DFT results

thermal ALD of Rh on Rh(111) using RhH(PF3)4 and H2, doses: 10 Pa for 2 s then 100 Pa for 10 s, with 5 s purges; a mean-field microkinetic model on optB88-vdW//rev-vdW-DF2 (worse than guessing on published processes) (remark: this model missed its lab check; unlimited, CVD-like growth from an endless supply of gas, with solid Rh2P favoured); net Rh growth per cycle at 100 °C 0.26 atoms/nm²